First-principles data

Within r²SCAN, monoclinic Nb2P3O12 (C2/c) (remark: may be too low, without LO-TO splitting) is found to have a max. phonon frequency of 1112 1/cm.

triclinic Na4SiO4 (P-1) was studied in r²SCAN, where its rms vibrational amplitude of Na in the a direction at 298 K equals 0.108 Å, its √⟨u_b²⟩ of Na at 298 K equals 0.110 Å, its rms displacement of Na along c at 298 K equals 0.114 Å, its rms vibrational amplitude of Si in the a direction at 298 K equals 0.074 Å, its √⟨u_b²⟩ of Si at 298 K equals 0.075 Å and its rms displacement of Si along c at 298 K equals 0.078 Å.